compound  theory  Hirshfeld charge on the Nb in the first product [e]  Cl-H distance (new bond in the second product) [Å]  Cl-H Mayer bond order (new bond in the second product)  Hirshfeld charge on the Cl in the second product [e]
gas-phase abstraction from Nb(CH3O)5 by atomic chlorine to form Nb(CH3O)4(HCHO) and HCl  ωB97X-D3(BJ)  1.00  1.28  0.99  -0.13